r2SCAN+rVV10 run on LaAlN2 (P3121) finished: atomic volume = 14.5 Å³/atom